Within MACE-MPA-0 (machine-learned potential), Pd₂Co₂GeSi₃ (#6) is found to have a lowest optical phonon at the zone centre (negative if imaginary) of 106.0 cm⁻¹. Within PET-OMat-S (machine-learned potential), Hf2GeSiS2 (P-4m2) is found to have a lowest optical phonon at the zone centre (negative if imaginary) of 94.41 cm⁻¹.